Within DD-PBE0 on HSE06 geometries, O on N's site next to O on N's site in h-BN (P63/mmc) (at the measured lattice, charge -1, spin 1/2, about C1 symmetry) is found to have a N↑ − N↓ summed over all B atoms of 0.83 electrons, a N↑ − N↓ summed over all N atoms of 0.08 electrons and a N↑ − N↓ summed over all O atoms of 0.09 electrons.